Calculated properties

A Ni dopant on an Y site (Ni_Y) in cubic Y2O3 (on the 8a site with 6 O neighbours at a mean 2.28 Å) was studied in HSE06 hybrid DFT (remark: this charge state isn't settled), where its dNN(Ni–O) at q = -1 equals 2.21 angstrom, its off-center displacement of Ni (charge state -1) equals 0.03 angstrom, its dNN(Ni–O) at q = -2 equals 1.89 angstrom, its off-center displacement of Ni (charge state -2) equals 1.04 angstrom, its dNN(Ni–O) at q = -3 equals 1.87 angstrom and its off-center displacement of Ni (charge state -3) equals 1.39 angstrom.
A Ni dopant on a Ga site (Ni_Ga) in α-Ga2O3 was studied in DD-RSH-CAM, where its dNN(Ni–O) at q = +3 equals 1.92 angstrom, its off-center displacement of Ni (charge state +3) equals 0.29 angstrom, its dNN(Ni–O) at q = +2 equals 1.90 angstrom, its off-center displacement of Ni (charge state +2) equals 0.23 angstrom, its dNN(Ni–O) at q = 0 equals 1.93 angstrom and its off-center displacement of Ni (charge state 0) equals 0.04 angstrom.
A Ni dopant on a Mg site (Ni_Mg) in MgO was studied in HSE06 hybrid DFT, where its dNN(Ni–O) at q = -1 equals 2.16 angstrom and its off-center displacement of Ni (charge state -1) equals 0.00 angstrom.
A Ni dopant on an Al site (Ni_Al) in alpha-Al2O3 was studied in DD-RSH-CAM (remark: this charge state isn't settled), where its dNN(Ni–O) at q = +1 equals 1.90 angstrom, its off-center displacement of Ni (charge state +1) equals 0.10 angstrom, its dNN(Ni–O) at q = 0 equals 1.90 angstrom, its off-center displacement of Ni (charge state 0) equals 0.02 angstrom, its dNN(Ni–O) at q = -1 equals 1.98 angstrom and its off-center displacement of Ni (charge state -1) equals 0.03 angstrom.
Within DD-RSH-CAM, Ni in an interstitial position (Ni_i) in sinoite (Si2ON2) is found to have a dNN(Ni–O) at q = +2 of 2.16 angstrom, a dNN(Ni–N) at q = +1 of 2.17 angstrom, a dNN(Ni–N) at q = -1 of 2.03 angstrom, a dNN(Ni–N) at q = -2 of 2.02 angstrom and a dNN(Ni–N) at q = -3 of 2.07 angstrom.
A Ni dopant on a Ti site (Ni_Ti) in tetragonal TiBaO3 was studied in DD-RSH-CAM (remark: the perfect host is probably unstable at 0 K; this charge state isn't settled), where its dNN(Ni–O) at q = -4 equals 2.08 angstrom and its off-center displacement of Ni (charge state -4) equals 0.08 angstrom.
Ni in an interstitial position (Ni_i) in cubic perovskite TiSrO3 was studied in r2SCAN meta-GGA, where its dNN(Ni–O) at q = +4 equals 1.79 angstrom, its dNN(Ni–O) at q = +3 equals 1.77 angstrom and its dNN(Ni–O) at q = +1 equals 1.98 angstrom.
Within HSE06 hybrid DFT, interstitial Ni in monoclinic HfO2 (P21/c) is found to have a dNN(Ni–O) at q = +3 of 1.82 angstrom, a dNN(Ni–O) at q = +2 of 1.85 angstrom, a dNN(Ni–O) at q = +1 of 1.98 angstrom and a dNN(Ni–O) at q = 0 of 1.87 angstrom.
Within HSE06 hybrid DFT, interstitial Ni in rutile SnO2 (P42/mnm) (remark: this charge state isn't settled) is found to have a dNN(Ni–O) at q = +3 of 1.79 angstrom and a dNN(Ni–O) at q = +2 of 1.91 angstrom.
Within HSE06 hybrid DFT, a Ni dopant on a Be site (Ni_Be) in wurtzite BeO (P63mc, hexagonal) is found to have a dNN(Ni–O) at q = -2 of 1.83 angstrom and an off-center displacement of Ni (charge state -2) of 0.44 angstrom.
Within HSE06 hybrid DFT, Ni in an interstitial position (Ni_i) in ZnO is found to have a dNN(Ni–O) at q = +2 of 2.03 angstrom and a dNN(Ni–O) at q = +1 of 1.77 angstrom.
Within HSE06 hybrid DFT, a Ni dopant on a Zr site (Ni_Zr) in monoclinic ZrO2 (P21/c, monoclinic) is found to have a dNN(Ni–O) at q = -2 of 1.98 angstrom, an off-center displacement of Ni (charge state -2) of 0.26 angstrom, a dNN(Ni–O) at q = -3 of 1.95 angstrom and an off-center displacement of Ni (charge state -3) of 0.82 angstrom.